Calculated properties

1. amorphous Ga-Zn oxide (Ga:Zn = 5:1), Ga atom (with a share of the trapped electrons; neighbours O at 1.85, 1.94, 2.01 and 2.19 Å; nearest metal Ga at 2.49 Å; 1.51 Å from the defect) at an O vacancy (charge 0; the missing O was bonded to 3 Ga; nearest metals Ga at 1.5 Å, Ga at 1.5 Å, Ga at 2.0 Å, Ga at 3.2 Å and Zn at 3.3 Å): LAK ΔSCF on r²SCAN geometries (remark: not checked against measurements; a learned potential made the glass) core-level Ga 2p binding-energy shift (relative to its element's mean in the defect-free film) -0.75 eV
2. amorphous Ga2O3, Ga atom (neighbours O at 1.83, 1.83 and 1.94 Å; H at 1.58 Å; nearest metal Ga at 3.05 Å; 1.58 Å from the defect) at an O vacancy holding one H (charge +1; as H on metal; the missing O was bonded to 3 Ga; nearest metals Ga at 1.9 Å, Ga at 2.2 Å, Ga at 2.6 Å, Ga at 2.7 Å and Ga at 2.9 Å): LAK ΔSCF on r²SCAN geometries (remark: not checked against measurements; a learned potential made the glass; without the cell's charged background, about 0.2 eV higher per unit of positive charge) core-level Ga 2p binding-energy shift (relative to its element's mean in the defect-free film) -0.23 eV
3. amorphous oxide of In and Ga in the atomic ratio 1:2, Ga atom (neighbours O at 1.82, 1.95, 2.05 and 2.18 Å; H at 1.54 Å; nearest metal Ga at 2.74 Å; 1.54 Å from the defect) at an O vacancy holding one H (charge -1; as H on metal; the missing O was bonded to 1 In and 2 Ga; nearest metals Ga at 1.5 Å, In at 1.6 Å, Ga at 2.3 Å, Ga at 3.3 Å and In at 3.4 Å): LAK ΔSCF on r²SCAN geometries (remark: not checked against measurements; a learned potential made the glass; metals trap two of the electrons, and in HSE06 such forms are almost never as stable as charge +1; without the cell's charged background, about 0.2 eV higher per unit of positive charge) core-level Ga 2p binding-energy shift (relative to its element's mean in the defect-free film) 0.14 eV
4. Al₀.₂₅Ga₀.₇₅N grown pseudomorphically on GaN(0001), Ga atom (bonded to 3 N at 1.91 to 1.93 Å and 1 O at 2.03 Å; bonded to the added O; 1.0 Å into the GaN from the interface at the Ga face (0001) of GaN) at an N vacancy with added O (charge +1; 1.6 Å into the GaN from the interface at the Ga face (0001) of GaN) in a stack: PBEsol ΔSCF on HSE06 geometries (remark: atoms' shifts narrowly missed their lab check; one small model of the interface; the alloy is an ordered stand-in) core-level Ga 2p binding-energy shift (relative to the same atom without the defect) 0.83 eV, initial-state part of the Ga 2p shift (relative to the same atom without the defect) 0.77 eV, final-state (screening) part of the Ga 2p shift (relative to the same atom without the defect) 0.06 eV
5. amorphous SiO2 on amorphous InGaZnO4, Ga atom (bonded to 4 O at 1.78 to 1.93 Å; 4.3 Å from the defect's centre; 1.1 Å into the amorphous InGaZnO4 from the interface) at C on O's site with added H (charge +5; 5.2 Å into the amorphous InGaZnO4 from the interface) in a stack: HSE06 ΔSCF (remark: atoms' shifts narrowly missed their lab check; one small model of the interface; includes a wider rearrangement of the stack; an unsure alignment; atoms move off their sites) core-level Ga 2p binding-energy shift (relative to the same atom without the defect) 0.66 eV
6. amorphous In-Ga oxide (In:Ga = 1:5), Ga atom (with a share of the trapped electrons; neighbours O at 1.82, 1.88 and 1.94 Å; nearest metal Ga at 2.48 Å; 1.45 Å from the defect) at an O vacancy (charge 0; the missing O was bonded to 3 Ga; nearest metals Ga at 1.5 Å, Ga at 1.5 Å, Ga at 3.4 Å, Ga at 3.7 Å and Ga at 3.7 Å): HSE06 ΔSCF on r²SCAN geometries (remark: not checked against measurements; a learned potential made the glass; includes a lasting rearrangement of the glass) core-level Ga 2p binding-energy shift (relative to its element's mean in the defect-free film) -0.94 eV
7. amorphous oxide of Ga and Zn in the atomic ratio 2:1, Ga atom (with a share of the trapped electrons; neighbours O at 1.85, 1.90 and 1.94 Å; H at 1.94 Å; nearest metal Ga at 2.45 Å; 1.68 Å from the defect) at an O vacancy holding one H (charge -1; as H on metal; the missing O was bonded to 3 Ga; nearest metals Ga at 1.7 Å, Ga at 1.8 Å, Ga at 2.2 Å, Zn at 2.9 Å and Ga at 3.1 Å): r²SCAN ΔSCF (remark: not checked against measurements; a learned potential made the glass; metals trap two of the electrons; without the cell's charged background, about 0.2 eV higher per unit of positive charge) core-level Ga 2p binding-energy shift (relative to its element's mean in the defect-free film) -0.38 eV
8. amorphous In-Ga-Zn oxide (In:Ga:Zn = 1:2:1), Ga atom (neighbours O at 1.90, 1.91, 1.94 and 2.12 Å; H at 1.58 Å; nearest metal Zn at 2.90 Å; 1.58 Å from the defect) at an O vacancy with one H 3.5 Å away (charge -1; as H on metal; the missing O was bonded to 1 In and 2 Ga; the metals nearest to the vacant site are In at 1.5 Å, Ga at 1.7 Å, In at 2.6 Å, Ga at 2.9 Å and Ga at 3.2 Å): HSE06 ΔSCF on r²SCAN geometries (remark: not checked against measurements; a learned potential made the glass; metals trap two of the electrons, and in HSE06 such forms are almost never as stable as charge +1; without the cell's charged background, about 0.2 eV higher per unit of positive charge) core-level Ga 2p binding-energy shift (relative to its element's mean in the defect-free film) -0.84 eV
9. gallium monophosphide (GaP), substitutional Te on the P site complexed with substitutional Zn on the Ga site, charge 0, atom: Ga with 3 P at 2.34 Å and 1 Te at 2.61 Å, 2.6 Å from the defect: HSE06 ΔSCF on r²SCAN geometries (remark: such values missed their lab check, which had only other elements; one k-point can split like atoms by about 0.3 eV) core-level Ga 2p binding-energy shift (relative to the perfect crystal) 0.22 eV
10. non-crystalline In–Ga–Zn oxide with [In]:[Ga]:[Zn] = 1:3:6, random atom, defectless: HSE06 ΔSCF on r²SCAN geometries (remark: not checked against measurements; a learned potential made the glass) core-level Ga 2p binding-energy shift (relative to its element's mean in the defect-free film, mean over 16 sites) 0.00 eV, core-level Ga 2p binding-energy shift (relative to its element's mean in the defect-free film, lowest of 16 sites) -0.37 eV, core-level Ga 2p binding-energy shift (relative to its element's mean in the defect-free film, highest of 16 sites) 0.41 eV, scatter (1σ) of the core-level Ga 2p binding-energy shift (over 16 sites) 0.23 eV, core-level Ga 2p binding-energy shift (relative to its element's mean in the defect-free film, mean over the 13 sites where it's bonded to 4 O) 0.03 eV, core-level Ga 2p binding-energy shift (relative to its element's mean in the defect-free film, mean over the 3 sites where it's bonded to 5 O) -0.16 eV
11. non-crystalline In–Ga–Zn oxide with [In]:[Ga]:[Zn] = 1:1:4, Ga atom (neighbours O at 1.89, 1.90, 1.94, 1.98 and 2.08 Å; nearest metal Zn at 3.20 Å; 2.57 Å from the defect) at interstitial H (charge +1; as a hydroxyl; nearest metals Zn at 2.3 Å, Ga at 2.4 Å, Zn at 2.5 Å, Ga at 2.6 Å and Zn at 3.1 Å): HSE06 ΔSCF on r²SCAN geometries (remark: not checked against measurements; a learned potential made the glass; includes a lasting rearrangement of the glass; without the cell's charged background, about 0.2 eV higher per unit of positive charge) core-level Ga 2p binding-energy shift (relative to its element's mean in the defect-free film) 0.53 eV
12. slab of Al₀.₂₅Ga₀.₇₅N with Si₃N₄-covered polar faces, Ga atom (bonded to 3 N at 1.95 to 2.02 Å; 1.8 Å from the defect's centre; 4.0 Å into the Al0.25Ga0.75N from the interface at the N face (000-1) of Al0.25Ga0.75N) at an N vacancy (charge -1; 3.3 Å into the Al0.25Ga0.75N from the interface at the N face (000-1) of Al0.25Ga0.75N) in a stack: PBEsol ΔSCF on HSE06 geometries (remark: atoms' shifts narrowly missed their lab check; one small model of the interface) core-level Ga 2p binding-energy shift (relative to the same atom without the defect) -0.44 eV, initial-state part of the Ga 2p shift (relative to the same atom without the defect) 0.02 eV, final-state (screening) part of the Ga 2p shift (relative to the same atom without the defect) -0.46 eV
13. amorphous In-Ga-Zn oxide (In:Ga:Zn = 1:4:1), Ga atom (with a share of the trapped electrons; neighbours O at 1.88, 1.95 and 1.97 Å; nearest metal In at 2.91 Å; 1.35 Å from the defect) at an O vacancy with one H 2.6 Å away (charge -1; as H on metal; the missing O was bonded to 1 In and 2 Ga; the metals nearest to the vacant site are Ga at 1.4 Å, In at 1.9 Å, Ga at 2.1 Å, Zn at 3.1 Å and Ga at 3.4 Å): LAK ΔSCF on r²SCAN geometries (remark: not checked against measurements; a learned potential made the glass; metals trap two of the electrons, and in HSE06 such forms are almost never as stable as charge +1; without the cell's charged background, about 0.2 eV higher per unit of positive charge) core-level Ga 2p binding-energy shift (relative to its element's mean in the defect-free film) -0.62 eV
14. amorphous Ga-Zn oxide (Ga:Zn = 1:2), Ga atom (neighbours O at 1.84, 1.87, 1.88 and 1.88 Å; nearest metal Zn at 2.87 Å; 2.49 Å from the defect) at interstitial H (charge +1; as a hydroxyl; nearest metals Zn at 2.3 Å, Zn at 2.4 Å, Ga at 2.5 Å, Zn at 2.8 Å and Zn at 3.0 Å): HSE06 ΔSCF on r²SCAN geometries (remark: not checked against measurements; a learned potential made the glass; without the cell's charged background, about 0.2 eV higher per unit of positive charge) core-level Ga 2p binding-energy shift (relative to its element's mean in the defect-free film) 0.38 eV
15. amorphous Ga-Zn oxide (Ga:Zn = 1:5), Ga atom (with a share of the trapped electrons; neighbours O at 1.87, 1.89 and 1.89 Å; nearest metal Zn at 2.41 Å; 1.49 Å from the defect) at an O vacancy with one H 2.3 Å away (charge -1; as H on metal; the missing O was bonded to 1 Ga and 3 Zn; the metals nearest to the vacant site are Zn at 1.3 Å, Ga at 1.5 Å, Zn at 2.0 Å, Zn at 2.4 Å and Zn at 3.5 Å): HSE06 ΔSCF on r²SCAN geometries (remark: not checked against measurements; a learned potential made the glass; metals trap two of the electrons, and in HSE06 such forms are almost never as stable as charge +1; without the cell's charged background, about 0.2 eV higher per unit of positive charge) core-level Ga 2p binding-energy shift (relative to its element's mean in the defect-free film) -0.82 eV
16. slab of GaN with SiO₂-covered polar faces, Ga atom (bonded to 3 N at 1.98 to 2.02 Å; 3.0 Å from the defect's centre; 0.6 Å into the GaN from the interface at the Ga face (0001) of GaN) at an O vacancy with added F (charge 0; spin moment 1 μB; 1.0 Å into the amorphous SiO2 from the interface at the Ga face (0001) of GaN) in a stack: PBEsol ΔSCF on HSE06 geometries (remark: atoms' shifts narrowly missed their lab check; one small model of the interface; the mean of any spin-split line) core-level Ga 2p binding-energy shift (relative to the mean line inside the GaN without the defect) -0.22 eV
17. gallium mononitride (GaN), substitutional Ca on the Ga site complexed with a N-site vacancy, charge +2, atom: Ga with 3 N at 1.86 to 1.87 Å, 2.4 Å from the defect: PBEsol ΔSCF on r²SCAN geometries (remark: such values missed their lab check, which had only other elements) core-level Ga 2p binding-energy shift (relative to the perfect crystal) 1.59 eV
18. Al₂O₃/Al₀.₂₅Ga₀.₇₅N(0001), Ga atom (bonded to 3 N at 1.87 to 1.88 Å; 2.4 Å from the defect's centre; 3.3 Å into the Al0.25Ga0.75N from the interface at the Ga face (0001) of Al0.25Ga0.75N) at an N vacancy (charge +3; 4.0 Å into the Al0.25Ga0.75N from the interface at the Ga face (0001) of Al0.25Ga0.75N) in a stack: HSE06 ΔSCF (remark: atoms' shifts narrowly missed their lab check; one small model of the interface; the glass has partly ordered) core-level Ga 2p binding-energy shift (relative to the mean line inside the Al0.25Ga0.75N without the defect) 2.16 eV
19. amorphous oxide of In and Ga in the atomic ratio 1:1, Ga atom (neighbours O at 1.81, 1.86 and 1.91 Å; H at 1.54 Å; nearest metal Ga at 2.95 Å; 1.54 Å from the defect) at an O vacancy with one H 3.2 Å away (charge -1; as H on metal; the missing O was bonded to 1 In and 2 Ga; the metals nearest to the vacant site are In at 1.7 Å, Ga at 1.7 Å, Ga at 2.2 Å, Ga at 2.6 Å and Ga at 3.5 Å): HSE06 ΔSCF on r²SCAN geometries (remark: not checked against measurements; a learned potential made the glass; metals trap two of the electrons, and in HSE06 such forms are almost never as stable as charge +1; includes a lasting rearrangement of the glass; without the cell's charged background, about 0.2 eV higher per unit of positive charge) core-level Ga 2p binding-energy shift (relative to its element's mean in the defect-free film) -0.44 eV
20. amorphous InGaZnO₄ generated with a cooling rate of 3 K/ps, Ga atom (with a share of the trapped electrons; neighbours O at 1.87, 1.90 and 1.91 Å; nearest metal Ga at 2.54 Å; 1.59 Å from the defect) at an O vacancy with one H 2.2 Å away (charge -1; as H on metal; the missing O was bonded to 2 Ga and 1 Zn; the metals nearest to the vacant site are Ga at 1.6 Å, Ga at 1.6 Å, Zn at 2.1 Å, Ga at 3.2 Å and Zn at 3.4 Å): r²SCAN ΔSCF (remark: not checked against measurements; a learned potential made the glass; metals trap two of the electrons, and in HSE06 such forms are almost never as stable as charge +1; without the cell's charged background, about 0.2 eV higher per unit of positive charge) core-level Ga 2p binding-energy shift (relative to its element's mean in the defect-free film) -0.29 eV
21. amorphous In-Ga-Zn oxide (In:Ga:Zn = 4:1:1), Ga atom (with a share of the trapped electrons; neighbours O at 1.82, 1.84 and 1.95 Å; nearest metal In at 2.60 Å; 1.47 Å from the defect) at an O vacancy with one H 3.2 Å away (charge -1; as H on metal; the missing O was bonded to 2 In, 1 Ga and 1 Zn; the metals nearest to the vacant site are Ga at 1.5 Å, In at 1.9 Å, In at 2.1 Å, Ga at 3.7 Å and In at 3.8 Å): r²SCAN ΔSCF (remark: not checked against measurements; a learned potential made the glass; it may ionize in a larger cell; metals trap two of the electrons, and in HSE06 such forms are almost never as stable as charge +1; includes a lasting rearrangement of the glass; without the cell's charged background, about 0.2 eV higher per unit of positive charge) core-level Ga 2p binding-energy shift (relative to its element's mean in the defect-free film) -0.43 eV
22. amorphous oxide of Ga and Zn in the atomic ratio 1:1, Ga atom (neighbours O at 1.81, 1.82, 1.83 and 1.86 Å; nearest metal Zn at 2.81 Å; 2.29 Å from the defect) at interstitial H (charge +1; as a hydroxyl; nearest metals Ga at 2.3 Å, Ga at 2.3 Å, Zn at 2.4 Å, Ga at 2.7 Å and Zn at 3.0 Å): LAK ΔSCF on r²SCAN geometries (remark: not checked against measurements; a learned potential made the glass; includes a lasting rearrangement of the glass; without the cell's charged background, about 0.2 eV higher per unit of positive charge) core-level Ga 2p binding-energy shift (relative to its element's mean in the defect-free film) -0.16 eV
23. zinc-blende GaSb in F-43m, interstitial H, charge +1, atom: Ga with 1 H at 1.81 Å and 3 Sb at 2.62 Å, 1.8 Å from the defect: HSE06 ΔSCF on r²SCAN geometries (remark: such values missed their lab check, which had only other elements; one k-point can split like atoms by about 0.3 eV) core-level Ga 2p binding-energy shift (relative to the perfect crystal) 0.63 eV
24. slab of GaN with Si₃N₄-covered polar faces, Ga atom (bonded to 3 N at 1.97 to 2.07 Å and 1 Ga at 2.76 Å; 1.8 Å from the defect's centre; 4.1 Å into the GaN from the interface at the N face (000-1) of GaN) at an N vacancy (charge -1; 3.3 Å into the GaN from the interface at the N face (000-1) of GaN) in a stack: r²SCAN ΔSCF on HSE06 geometries (remark: atoms' shifts narrowly missed their lab check; one small model of the interface) core-level Ga 2p binding-energy shift (relative to the same atom without the defect) -0.73 eV